## ScZrP₂ (scandium zirconium phosphide) (space group R3̄m, #166), Ti_Zr center, 1 in every 7 substituted
HSE06 results
ΔE_sub: 0.90 eV

## SrIrRh2Ga4 (space group R-3m), Na substituting for Sr, 1 in 4
LDA results
remark: doubtful: it includes the strain energy of another functional's geometry
ΔE_sub: 1.64 eV

## Ca₂MgCu₄Si₃ (calcium magnesium copper silicide) (space group C222, #21), Y_Ca center, 1 in every 6 substituted
r2SCAN results
length of lattice vector a: 5.773 Å
cell parameter along the b axis: 5.779 Å
lattice parameter c: 10.03 Å
avg. dopant–NN distance (17 neighbors): 3.187 Å
relative change in mean atomic volume: -0.560 %

## intermetallic AuCu₅ (space group Cmmm, #65)
r2SCAN results
length of lattice vector a: 3.687 Å
cell parameter along the b axis: 11.03 Å
lattice parameter c: 3.692 Å
crystallographic density D_x: 11.38 g/cm3
average nearest-neighbor distance: 2.546 Å
smallest interatomic separation: 2.514 Å

## CsYbI₃ (cesium ytterbium iodide) (space group Pnma, #62), (001)-oriented surface, 16.6 Å thin film
PBEsol results
remark: doubtful
ionisation energy: 3.61 eV

## La₂Ir₂Pt₂P₃ (lanthanum iridium platinum phosphide) (space group I4̄m2, #119), (100)-oriented surface, 8.2 Å thin film
r2SCAN results
average nearest-neighbor distance: 2.502 Å
separation of the film's two opposite outermost atomic planes: 6.739 Å
smallest interatomic separation: 2.338 Å

## intermetallic Ti₂Pt₉In (space group P4/mmm, #123)
r2SCAN results
density of electronic states g(E) within roughly 0.4 eV on either side of the Fermi level: 0.393 states/eV per atom

## intermetallic Ba₃SrPd₂Au (space group R3m, #160)
PBEsol results
calculated E_g: 0.00 eV

## intermetallic BaPdZn₂ (space group Cmcm, #63)
PBEsol results
mean atomic volume: 22.5 Å^3/atom

## altaite (lead telluride), Li_Pb center, 1 in every 16 substituted
r2SCAN results
ΔE_sub: -0.27 eV

## ordered Sn₀.₃₇₅Ge₀.₃₇₅Si₀.₂₅ (space group R3m, #160)
r²SCAN-L results
density of electronic states g(E) within roughly 0.4 eV on either side of the Fermi level: 0.143 states/eV per atom

## Fe3CoNi3 (space group R3m), (11-20) surface, 3.7 Å film
r2SCAN results
density of electronic states g(E) within roughly 0.2 eV on either side of the Fermi level: 0.706 states/eV per atom
spin polarization near E_F: -55.83 %
highest spin moment of any atom: 3.203 μ_B

## Mo₃VSe₆Te₂ (space group Cm, #8)
rVV10 results
remark: doubtful: it relaxed to a cell whose proportions differ from the given one's by over 8%
density of electronic states g(E) within roughly 0.4 eV on either side of the Fermi level: 0.494 states/eV per atom

## wolframite-type nickel molybdate (space group P2/c, #13), La_Mo center, 1 in every 4 substituted
PBEsol results
remark: not the ground state; doubtful: the cell isn't fully relaxed
total magnetic moment per cell: 4.622 μ_B
highest spin moment of any atom: 1.182 μ_B

## Rb2Cd2OSe2 (space group C2/m), (010) surface, 8.5 Å film
PBEsol results
electron affinity (EA): 3.00 eV

## intermetallic VMo (space group P4/nmm, #129), (101)-oriented surface, 10.9 Å thin film
PBEsol results
surface energy σ: 3.22 J/m²

## Ba3Sc2Bi4 (space group C2/m), (010) surface, 9.9 Å film
HISS results
calculated E_g: 0.69 eV

## intermetallic Ta₂V₃Sn (space group P6₃/mmc, #194)
MS-PBEl results
density of electronic states g(E) within roughly 0.4 eV on either side of the Fermi level: 1.112 states/eV per atom

## Sc₂AsTe (space group R3̄m, #166), Br_Te center, 1 in every 7 substituted
HSE06 results
density of electronic states g(E) within roughly 0.4 eV on either side of the Fermi level: 0.376 states/eV per atom

## monoclinic arsenic triselenide (space group P2₁/c, #14), I_Se center (site 2 of 3), 1 in every 24 substituted
r²SCAN+D3(BJ) results
length of lattice vector a: 4.326 Å
cell parameter along the b axis: 10.18 Å
lattice parameter c: 12.87 Å
avg. dopant–NN distance (2 neighbors): 2.985 Å
relative change in mean atomic volume: 1.953 %

## SnGe₅S₆, 2D form
WC results
remark: doubtful
ionisation energy: 4.74 eV

## ordered YAgZr₀.₅Ti₀.₅S₄ (space group C2/m, #12)
vdW-DF results
directionally averaged hole effective mass (harmonic mean): 0.376 m_e

## intermetallic ScPtPd₂ (space group P4/mmm, #123), Pt_Pd⁰ center, 32-atom simulation cell, with respect to the elemental phases
r²SCAN+SOC results
remark: doubtful: it includes the strain energy of another functional's geometry
formation energy E_f: -0.27 eV

## Zr₃Se₂Te₄ (space group P3̄m1, #164), Ta_Zr center (next to 6 Te), 1 in every 12 substituted
HSE06+D3(BJ) results
ΔE_sub: 1.96 eV

## ordered Li₄Sr₀.₅Ca₀.₅Bi₂ (space group P2/m, #10)
MACE-MPA-0 (machine-learned potential) results
bulk modulus B: 28 GPa

## Cd₃Zn₄Se₇ (cadmium zinc selenide) (space group R3, #146), In_Cd center, 1 in every 6 substituted
PBEsol results
calculated largest energy gap near the Fermi level: 0.673 eV
calculated occupied-unoccupied gap: 0.000 eV

## intermetallic MgCu₅ (space group R32, #155)
r²SCAN+D4 results
density of electronic states g(E) within roughly 0.4 eV on either side of the Fermi level: 0.296 states/eV per atom

## NbNiSi2 (space group P4/nmm), (100) surface, 7.1 Å film
PBEsol results
density of electronic states g(E) within roughly 0.2 eV on either side of the Fermi level: 0.767 states/eV per atom
highest spin moment of any atom: 0.000 μ_B

## Ta₃RuSe₈ (tantalum ruthenium selenide) (space group Cm, #8), Ru_Se⁰ center (site 1 of 4), 24-atom simulation cell, with respect to the elemental phases
r2SCAN results
remark: doubtful: it includes the strain energy of another functional's geometry
formation energy E_f: 4.03 eV

## SnO2 (space group P1), N substituting for O (site 6 of 8), 6.25% N
PBEsol results
length of lattice vector a: 5.741 Å
cell parameter along the b axis: 8.449 Å
lattice parameter c: 8.222 Å
avg. dopant–NN distance (2 neighbors): 2.079 Å
relative change in mean atomic volume: 0.400 %

## HfTi₂SnS₈ (hafnium titanium tin sulfide) (space group P3m1, #156), As_S center (site 6 of 8), 1 in every 24 substituted
SCAN+rVV10 results
remark: doubtful: it includes the strain energy of another functional's geometry
ΔE_sub: 2.42 eV

## ordered Mg₀.₄Cd₀.₂Zn₀.₄Se (space group I4̄m2, #119)
PBEsol+D3 results
directionally averaged hole effective mass (harmonic mean): 0.360 m_e